First-principles data

* Sn2BiSb3Te8 in Pm: rev-vdW-DF2 average interlayer spacing 13.87 Å
* monoclinic SnSSe in P2/m, monoclinic: PBE+D3(BJ) average interlayer spacing 5.929 Å
* monoclinic Hf3SnSe2S6 in C2/m, monoclinic: r²SCAN+D3(BJ) average interlayer spacing 6.021 Å
* PbSn2O3 in P21/m: PBE+D3(BJ) average interlayer spacing 4.840 Å
* monoclinic SnPtSe4 in P2/m, monoclinic: r²SCAN+rVV10 average interlayer spacing 5.787 Å
* monoclinic Sb4As3Br3 in C2/m, monoclinic: PBE+D3(BJ) average interlayer spacing 9.384 Å
* monoclinic MoSTe in Cm, monoclinic: PBE+D3(BJ) average interlayer spacing 6.647 Å
* monoclinic ordered Mg0.5Zn0.5Cl2 in C2/m, monoclinic: PBE+D3(BJ) average interlayer spacing 5.827 Å
* monoclinic Hf2TiS6 in C2/m, monoclinic: PBE+D3(BJ) average interlayer spacing 5.684 Å
* WMo2S3Se3 in Cm: PBE+D3(BJ) average interlayer spacing 6.163 Å
* monoclinic InSb3SeTe5 in Pm, monoclinic: PBE+D3(BJ) average interlayer spacing 9.759 Å
* monoclinic BiSbSeTe2 in Pm, monoclinic: PBE+D3(BJ) average interlayer spacing 9.785 Å